DFT results

1. magnesium mercury zinc telluride MgHgZnTe3 [No. 44]: DFT (LDA) mh* (harmonic average over directions) 0.191 m₀
2. Be2ZnS2Se [No. 36]: DFT-PBEsol mh* (harmonic average over directions) 0.463 m₀
3. Cs2Rb2HgSb2 [R-3m]: DFT-r2SCAN mh* (harmonic average over directions) 1.274 m₀, arithmetic mean of the Voigt and Reuss shear moduli 4.10 GPa, Hill-averaged Young's modulus 10.98 GPa, elastic stiffness c11 17.90 GPa, elastic stiffness c12 7.06 GPa
4. HgTlN3O6 [No. 146]: DFT-r2SCAN mh* (harmonic average over directions) 1.465 m₀
5. ZrSi3C4 [No. 38]: DFT (LDA) mh* (harmonic average over directions) 1.284 m₀
6. SrSi4O9 [No. 5]: DFT-r2SCAN (remark: doubtful) mh* (harmonic average over directions) 2.225 m₀
7. SiSSe [No. 14], -2% axial strain in the [001] direction: rev-vdW-DF2 (remark: doubtful) mh* (harmonic average over directions) 1.513 m₀
8. Mg2Zn3Se3Te2 [No. 160]: DFT-r2SCAN mh* (harmonic average over directions) 0.392 m₀